First-principles data

PW91 run on orthorhombic WIrO4 (Cmmm) finished: theoretical E_gap = 0.00 eV
r2SCAN+rVV10 run on trigonal ordered Sc0.5Al0.5N (P3m1) finished: theoretical E_gap = 3.55 eV
r2SCAN meta-GGA run on cubic SrSn3 (Pm-3m) finished: theoretical E_gap = 0.00 eV
HSE06@PBE run on monoclinic SnPbSSe (Pm) finished: theoretical E_gap = 1.23 eV
LAK run on monoclinic Cd5HgTe6 (C2/m), under 1 GPa finished: theoretical E_gap = 0.00 eV
r2SCAN meta-GGA run on C15 ScAl2 (Fd-3m), +4.5% biaxial strain in the (001) plane finished: theoretical E_gap = 0.00 eV; vs experimental value: unstrained ScAl2 (C15 (Cu2Mg type), Fd-3m): band gap = 0 eV (a metal, no gap)
PBE0 run on trigonal BAlN2 (P3m1) finished: theoretical E_gap = 6.22 eV
HSE06@PBE run on B4AlSbAs4 (Cm), +1.5% shear strain between [010] and [001] finished: theoretical E_gap = 1.24 eV
PBE0@PBE run on α-CsPbI3 (Pm-3m) (remark: doubtful: the k-mesh, or the interpolation on it, may be too coarse) finished: theoretical E_gap = 2.47 eV
BLYP run on rhombohedral Ag2Cu2Al (R3m), ε_[0001] = +2.4%, uniaxial finished: theoretical E_gap = 0.00 eV
HSE06 hybrid DFT run on trigonal TiSn2S3Se3 (P3m1), (0001) in-plane biaxial strain of -2.25% finished: theoretical E_gap = 0.63 eV
PBE0@PBE run on trigonal ordered InSe0.25S0.75 (P3m1) finished: theoretical E_gap = 2.04 eV
HSE06@PBE run on monoclinic Y2GeSiO7 (Cm), ε_[001] = +3%, uniaxial finished: theoretical E_gap = 6.31 eV
TPSS run on monoclinic TiNi3Si3Ge (Pm), in the TiPt3Si3Ge lattice finished: theoretical E_gap = 0.00 eV
HSE06@PBE run on tetragonal strontium magnesium fluoride (SrMgF4) (P4/mmm) finished: theoretical E_gap = 7.82 eV
GW (G0W0 from PBEsol) run on MoSeTe (R3m) finished: theoretical E_gap = 0.85 eV
DFT (PBEsol) run on rhombohedral V2WNb2C5 (R-3m), (0001) in-plane biaxial strain of -1% finished: theoretical E_gap = 0.00 eV
SCAN run on NbMoN2 (P-6m2) finished: theoretical E_gap = 0.00 eV
DFT (PBE) run on rhombohedral TiRuO3 (R3c), under 2.5 GPa finished: theoretical E_gap = 0.44 eV
HSE06 hybrid DFT run on ZrSSe, sheet finished: theoretical E_gap = 1.26 eV
DFT (PBEsol) run on monoclinic MnCoSn2 (P2/m) finished: theoretical E_gap = 0.00 eV
HSE06@PBE run on trigonal GeSi5 (P3m1) finished: theoretical E_gap = 1.12 eV
DFT-LDA run on Sc2YGa2N5 (R3m) finished: theoretical E_gap = 0.72 eV
PBE0 run on Li2TaNbO6 (C2/m) finished: theoretical E_gap = 6.06 eV
HSE06@PBE run on orthorhombic HfSnO4 (Cmmm), (001) in-plane biaxial strain of -2.25%, no out-of-plane cell relaxation finished: theoretical E_gap = 4.55 eV
DFT (PBEsol) run on orthorhombic Sr2ScMnO5F (Pmmm), in the Sr2GaMnO5F lattice finished: theoretical E_gap = 0.00 eV
vdW-DF run on SiSCl2 (C2/m) finished: theoretical E_gap = 0.00 eV
DFT (PBEsol) run on Na5Cl4Br (I4/mmm) finished: theoretical E_gap = 4.64 eV
GW (G0W0 from PBE) run on cubic magnesium iron hexahydride (Mg2FeH6) (Fm-3m) finished: theoretical E_gap = 2.89 eV
PBE+D3(BJ) run on 3R-molybdenum(IV) sulfide (R3m), (0001) in-plane biaxial strain of -1.5% finished: theoretical E_gap = 0.82 eV
DFT-LDA run on orthorhombic ordered Rb0.5Li0.5TaO3 (Amm2), (001) in-plane biaxial strain of -3% finished: theoretical E_gap = 2.56 eV
PBE+D3(BJ) run on orthorhombic ordered In0.2Ga0.4Al0.4Sb (Imm2), under 6 GPa finished: theoretical E_gap = 0.66 eV